rhombohedral ordered Hf0.75Ti0.25Se2 (R-3m)
functional: vdW-DF2
remark: doubtful: the gap is so narrow that the bands may be crossed or inverted
calculated smallest valence-to-conduction band gap at the same k-point: 0.094 eV

hexagonal NiCo6Ge (P-6m2)
functional: r2SCAN meta-GGA
density of states N(E) averaged over approximately E_F ± 0.2 eV: 0.803 states/eV per atom
spin polarization around the Fermi energy: -59.96 %
Hill-averaged shear modulus G_H: 47.19 GPa
Hill-averaged Young's modulus: 130.8 GPa
elastic constant C11: 246.9 GPa
elastic constant C12: 215.2 GPa

tetragonal CsZn4P2As (P4/mmm)
functional: DFT (PBEsol)
atomic volume: 21.4 A^3/atom

CrAs2 (Pnnm)
functional: r2SCAN meta-GGA
remark: not the ground state
calculated electronic band gap: 0.00 eV

tetragonal RuCoCuAl (P4mm)
functional: rMS-RPBEl
density of states N(E) averaged over approximately E_F ± 0.2 eV: 0.902 states/eV per atom
average Fermi velocity: 2.894 10⁵ m/s
spin polarization around the Fermi energy: -44.33 %
largest on-site spin moment: 1.239 Bohr magnetons

VWMoMn (P42/mmc)
functional: OFR2
density of states N(E) averaged over approximately E_F ± 0.2 eV: 0.408 states/eV per atom

tetragonal CaAuP (I-4m2)
functional: HSE06 hybrid DFT
bulk modulus B: 79 GPa

triclinic C6H10Cl4N4Sn (P-1)
functional: optB88-vdW
remark: doubtful
electron effective mass m*: 3.24 m_e